{"compound": "ordered Cs1.5K0.5AgAs", "space_group": "Pm", "method": "DFT-r2SCAN", "electronic band gap at the r2SCAN level without SOC [eV]": 1.28}